Computed values

- amorphous Ga-Zn oxide (Ga:Zn = 1:2), H atom (neighbours Zn at 1.62 Å (which has 3 O), Zn at 1.82 Å (4 O); nearest O at 2.60 and 2.67 Å) at an O vacancy holding one H (charge -1; as H on metal; the missing O was bonded to 4 Zn; nearest metals Zn at 1.8 Å, Zn at 1.8 Å, Zn at 2.0 Å, Zn at 2.2 Å and Ga at 3.1 Å): HSE06 on r2SCAN geometries (remark: such values missed their lab check, which had only other elements; a learned potential made the glass; it may ionize in a larger cell; metals trap two of the electrons, and in HSE06 such forms are almost never as stable as charge +1) quadrupole coupling C_Q of ²H 0.070 MHz, field-gradient asymmetry η 0.12
- clean rutile TiO2(110) slab, ordered monolayer of the carboxylic acid C5H10O2 (R-COOH → RCOO* + H*, R = butyl, H* on a surface anion), surface density 3.49 molecules per nm², 2 in each cell: rev-vdW-DF2 (remark: this kind of calculation missed its lab check; sensitive to the slab's thickness; such tilts were far too large; protons moved, so the layer isn't quite the equation's product) mean tilt of the tails from the surface normal 67.5 degrees
- RuAl(110) with a terrace Br coverage of 1.0 nm⁻², etch step *RuBr + *Br → RuBr2(g) (the Ru is an adatom, and takes Br from the terrace), 1.00 nm² slab cell: r2SCAN+rVV10 (remark: not checked against measurements; a higher saddle may lie on the way; r2SCAN+rVV10's magnetism here may be an artefact) activation barrier 0.57 eV
- GaP, Te_P–H_i complex, charge +1, spin 1/2, about Cs symmetry, nucleus: P with 4 Ga at 2.36 to 2.37 Å, 2.36 Å from the atom with the most spin, mean of 2 alike: hybrid DFT (HSE06) (remark: this charge is never the stable one; the isotropic part lacks core polarization) principal ³¹P hyperfine value (smallest in size) 53.6 MHz, principal ³¹P hyperfine value (middle in size) 55.4 MHz, principal ³¹P hyperfine value (largest in size) 87.4 MHz
- 3C-SiC (F-43m) containing 1.5×10²¹ cm⁻³ of substitutional S_C (3.12% of the C sublattice), periodic charge-neutral doping, pristine r2SCAN lattice constants, SOC not included: HSE06 on r2SCAN geometries (remark: this method missed its lab check; the mass is rough, as the band is strongly mixed) optical effective mass of the electrons 0.386 m_e, unscreened plasma energy 3.29 eV
- CdTe [No. 216], brittle cleavage parallel to the (100) crystallographic plane, 6.55 Å × 6.55 Å simulation cell, separated along a stepped cut: r2SCAN+rVV10 on r2SCAN geometries (remark: not checked against measurements; the clean faces are a reconstruction, which may need heat to form; may depend on the slab's thickness) relaxed work of separation (both faces together, for the lowest structure found in r2SCAN) 0.885 J/m²
- sinoite (Si2N2O), O_N, spin magnetic moments of 0 and 1 μB in charge states -1 and -2, respectively, metastable in charge state -1: hybrid DFT (HSE06) (remark: one charge is never the lowest (negative U)) mass-weighted displacement ΔQ between the charge states (-1/-2) 4.82 amu^½ Å, largest displacement of an atom between the charge states (-1/-2) 0.46 Å
- Sb3/Cu(100), most favorable adsorption geometry found, cluster unreacted with the surface: r2SCAN+rVV10 (remark: this method missed its lab check) binding energy per atom against isolated adatoms (positive if bound) 0.01 eV, energy to detach one atom as an isolated adatom -0.09 eV, binding energy per atom against free atoms (positive if bound) 3.83 eV
- substitutional P on Ni sites at the (111) twin boundary of MnP-type NiSi, A = 1.14 nm² per solute: DFT-PBEsol (remark: not checked against measurements; the cut leaves faces that lie above the crystal's plain ones) Rice-Wang change in the work of separation per solute atom (negative if embrittling) (solute left where the cleavage finds it) -2.31 eV
- P42/nmc tetragonal ZrO2, Ga on 6.25% of cation sites, compensating O vacancies on 1.56% of O sites, coherent with the (111) plane of the polar phase at -1% biaxial strain, in its own most stable orientation, one SQS supercell (Zr30Ga2O63): r2SCAN+rVV10 (remark: this method missed its lab check; the polar phase is strongly distorted) energy relative to the polar Pca21 film -11.9 meV per formula unit
- the reaction HfH(Cp)* → HfH* + (Cp)* on Hf/N-terminated HfN(100): rev-vdW-DF2 (remark: this method puts whole depositions too far uphill) reaction energy (each species adsorbed separately) 1.29 eV
- Ge, Cu_Ge, at the measured lattice, charge -2, spin 1/2, about Cs symmetry, nucleus: Ge with 4 Ge at 2.45 Å, 4.09 Å from the atom with the most spin, mean of 3 alike: PBEsol on HSE06 geometries (remark: probably depends on the cell's size; sensitive to the k-mesh; the isotropic part lacks core polarization) isotropic ⁷³Ge hyperfine coupling a -4.02 MHz, axial ⁷³Ge hyperfine coupling b (A∥ = a + 2b) -1.05 MHz
- hydroxylated monoclinic ZrO2(-111), with 4.5 bridging OH per nm², surface O atom (bonded to H and Zr; accepting an H bond from O; 0.4 Å above the adsorbate-free surface's top heavy atom) beside intact adsorbed 1,3-dimethylimidazol-2-ylidene, coverage 0.75 per nm²: PBEsol ΔSCF on r2SCAN+rVV10 geometries (remark: its lab check passed, but had no case like this; a bond of the surface opens) core-level O 1s binding energy (from the vacuum level of the adsorbate-free surface, calibrated to one measured line) 535.44 eV, core-level O 1s binding-energy shift (relative to the substrate's own line) 0.62 eV
- reaction ZrBr4(g) + 4 SiH2I2(g) → ZrSi2(s) + 2 SiBr2(g) + 4 H2(g) + 8 I(g): RPBE//rev-vdW-DF2 (remark: this method missed its lab check, putting depositions too far uphill) electronic reaction energy 16.55 eV, reaction free energy with each gas at 1 bar (200 °C) 11.90 eV, reaction free energy with each gas at 1 bar (300 °C) 10.96 eV, reaction free energy with each gas at 1 bar (400 °C) 10.02 eV
- single interstitial Ir atom in a-Si2N2O, charge q = 0, average of all cells: PBEsol on r2SCAN geometries (remark: not checked against measurements; a learned potential made the glass; the guest binds to a flaw of the glass in some cells) barrier to migrate 10 Å from its lowest site 3.56 eV
- HCOOH* → CHOH* + O* on Ru(0001) precovered with 5.9 Cl/nm², slab cell with a surface area of 1.02 nm²: harmonic transition-state theory on RPBE//rev-vdW-DF2 log10 of the forward rate constant in s⁻¹ (200 °C) -2.4, log10 of the forward rate constant in s⁻¹ (300 °C) 0.1, log10 of the forward rate constant in s⁻¹ (400 °C) 1.9
- C(100)-(2×1):H diamond with one H per dimer C, etch step (*C)2(*CH)CH + HF(g) → (*C)2(*CH)CF + H2(g) (HF replacing H), A_cell = 1.01 nm²: HSE06-D3(BJ)//r2SCAN+rVV10 with a CCSD(T) cluster correction (remark: r2SCAN+rVV10 missed its lab check on barriers) activation barrier (from the adsorbed state) 4.53 eV, transition-state energy (relative to the separated reactants) 4.41 eV, reverse barrier (from the adsorbed products) 3.64 eV, overall barrier (largest rise from any state to a later one, desorption included) 4.53 eV
- hydroxylated monoclinic HfO2(-111), with 2.3 terminal OH and 2.3 bridging OH per nm², reaction O-H* + AsCl3 → O-AsCl2* + HCl (first ligand exchange), A_cell = 1.31 nm²: r2SCAN+rVV10 (remark: the reference surface relaxed to a lower form; the surface rearranged as it relaxed) zero-point correction to the activation barrier (from the adsorbed state) -0.13 eV, zero-point correction to the transition-state energy (relative to the separated reactants) -0.12 eV, zero-point correction to the reaction energy (from the separated reactants to the separated products) -0.12 eV
- ZnO, Mn_Zn, charge 0, spin 5/2, about C3v symmetry, nucleus: Mn with 4 O at 2.03 to 2.04 Å, part of the defect and with the most spin: DD-PBE0 on HSE06 geometries (remark: transition-metal guests' couplings missed their lab check; the orbital term is left out, and may be large) isotropic ⁵⁵Mn hyperfine coupling a -137 MHz, axial ⁵⁵Mn hyperfine coupling b (A∥ = a + 2b) -0.04 MHz
- solid Gd(bipy)(S2CNEt2)3, molecular crystal, space group P21/c, Z = 4 in the primitive cell: PBE0-D4//rev-vdW-DF2 (remark: the same calculation in rev-vdW-DF2 missed its lab check on differences between like compounds) static sublimation energy (no vibrations) 242.3 kJ/mol, sublimation enthalpy at 298 K (estimated as the static energy minus 2RT) 237.3 kJ/mol, D4 dispersion part of the static sublimation energy 231.5 kJ/mol
- rutile SnO2 [No. 136], Ni_Sn, charge -1, spin 3/2, about D2h symmetry, nucleus: O with 1 Ni at 2.03 Å and 2 Sn at 2.03 to 2.04 Å, 2.03 Å from the atom with the most spin, mean of 4 alike: hybrid DFT (HSE06) (remark: the ground state is unsure) principal ¹⁷O hyperfine value (smallest in size) -13.3 MHz, principal ¹⁷O hyperfine value (middle in size) -15.9 MHz, principal ¹⁷O hyperfine value (largest in size) -31.9 MHz, core-polarization part of the isotropic ¹⁷O hyperfine coupling 5.20 MHz
- TaC [No. 225], beryllium diffusion via vacancies, substituting for C, as a complex with a vacant C site: RPBE on r2SCAN geometries (remark: not checked against measurements) solute-vacancy binding energy (positive if they attract) 0.06 eV
- gas-phase dipolar dissociation e⁻ + NbCl5(C2H4) → NbCl5⁻ + C2H4⁺ + e⁻: r2SCAN-D4//ωB97X-D3(BJ) (remark: not checked against measurements) thermochemical threshold energy at 0 K 7.44 eV
- β-phase ZrF4(100), ligand transfer F* + SiBr4 → Br* + SiFBr3, which hands Br to a top Zr atom (originally bonded to 6 F), 1.54 nm² slab cell: r2SCAN+rVV10 (remark: not checked against measurements; the product has a lower form) reaction energy (from the separated reactants to the separated products) 0.03 eV, desorption energy of the gaseous product 0.75 eV
- gaseous Cu(nacnac)(C2H4), name: (N,N'-dimethyl-2,4-pentanediiminato)(ethylene)copper: binary-encounter-Bethe (BEB) theory on Hartree-Fock orbitals with an ωB97M-V threshold (remark: not checked against measurements) total electron-impact ionization cross section at 8 eV 0.461 Å², total electron-impact ionization cross section at 10 eV 1.14 Å², total electron-impact ionization cross section at 12 eV 2.05 Å², total electron-impact ionization cross section at 15 eV 3.99 Å², total electron-impact ionization cross section at 20 eV 9.08 Å², total electron-impact ionization cross section at 30 eV 17.4 Å²
- Si–N bond cleavage in the silicon nitride cluster model Si(NHSiH3)(OH)2-NHSiH3 by F⁻ with NH4⁺ in aqueous solution, 3 extra explicit H2O, [preassociated etchant] = 1 M, associative mechanism: ωB97M-V/SMD//B3LYP-D4 (remark: this method missed its lab check) electronic energy of the reactant complex relative to the separated reactants -54.9 kJ/mol, electronic energy of the first transition state relative to the separated reactants (Si-F forms) -37.8 kJ/mol, electronic energy of the first intermediate relative to the separated reactants (adduct) -57.7 kJ/mol, electronic energy of the second transition state relative to the separated reactants (H transfer) -24.2 kJ/mol, electronic energy of the second intermediate relative to the separated reactants (adduct) -53.7 kJ/mol, electronic energy of the third transition state relative to the separated reactants (Si-N breaks) -41.6 kJ/mol
- GaF3(01-12) with one added GaF3 unit, ligand transfer F* + Si(CH3)4 → CH3* + SiF(CH3)3, which hands CH3 to the added Ga atom (originally bonded to 6 F), 2.01 nm² cell: ωB97M-V//r2SCAN+rVV10 (remark: not checked against measurements) adsorption energy before reaction (negative if bound) -0.96 eV, reaction energy (from the separated reactants to the separated products, in the surface's lowest form found) -1.20 eV
- the reaction cyclo[C(CH2CH3)CH2CH2CH2CH]* → cyclo[C(CH2CH3)CH2CH2CHCH]* + H* on Co/Si-terminated CoSi2(110): r2SCAN+rVV10//rev-vdW-DF2 (remark: the same calculation in rev-vdW-DF2 missed its lab check) activation barrier from the adsorbed reactant 0.71 eV, energy of the transition state relative to the gas-phase reactant -0.65 eV
- hydrolytic cleavage of the silicon–oxygen bond of the SiO2 model compound Si(OSiH3)F2-OSiH3 by H3O⁺ in aqueous acid, extra explicit waters: 2, etchant: 1 M, mechanism: associative: LC-ωPBE-D3(BJ)/SMD//B3LYP-D4 (remark: this method missed its lab check; probably too high, as the hydronium must stay beside the bond) Gibbs energy of the reactant complex relative to the separated reactants (25 °C) 35.9 kJ/mol, Gibbs energy of the first transition state relative to the separated reactants (Si-O forms, 25 °C) 81.5 kJ/mol, Gibbs energy of the first intermediate relative to the separated reactants (adduct, 25 °C) 75.7 kJ/mol, Gibbs energy of the second transition state relative to the separated reactants (H transfer, 25 °C) 76.0 kJ/mol, Gibbs energy of the second intermediate relative to the separated reactants (adduct, 25 °C) 75.8 kJ/mol, Gibbs energy of the third intermediate relative to the separated reactants (adduct, 25 °C) 79.4 kJ/mol
- InGaZnO4 (amorphous), reaction In-O + HF → In-F + H-O of one molecule with one In-O bond, minimum over the sampled bonds of this type: rev-vdW-DF2 on r2SCAN+rVV10 geometries (remark: the same calculation in r2SCAN+rVV10 missed its lab check on reaction energies; a learned potential made the glass; the search is unsure in glasses with a metal; the attacked bond doesn't fully break) reaction energy (from the free gas and the empty glass, negative if favourable) -1.00 eV
- normal Si-O bond in the near-interface region of the SiO2/4H-SiC(11-20) stack, 0.2 Å into the 4H-SiC from interface 1, total charge 0, reaction: Si-O + H2O → Si-OH + H-O: DFT (r2SCAN) (remark: one path at one site in one model; may include a change elsewhere in the stack; the products have a lower arrangement; not checked against measurements) reverse barrier 1.45 eV, reaction energy (final less initial state) 2.02 eV
- MoSi2 (C11b), (114)[1-10] symmetric tilt GB, S on Si site, solute swapped for a Si atom 2.0 Å from the plane of the boundary, one per 0.81 nm² of boundary area: DFT (r2SCAN) (remark: not checked against measurements) segregation energy from a substitutional site in bulk MoSi2 (negative if bound) -0.88 eV